At the r²SCAN level, La2CaC [P-3m1, trigonal] shows a mass density of 4.31 g/cm^3 and a cohesive energy E_c of 4.54 eV/atom.
According to GGA-PBEsol, rock salt BiY has a bulk modulus B of 60 GPa.
According to r²SCAN, η-carbide-type Zn3Ti3O has a volume per atom of 13 Å3/atom.
According to r2SCAN+rVV10, against HSE06's band edges, interstitial Ni in As2Se2S [C2/m] has a donor ionisation energy (E_C − E_D) of 0.66 eV and a depth of the deepest CTL from the closest band edge of 0.45 eV.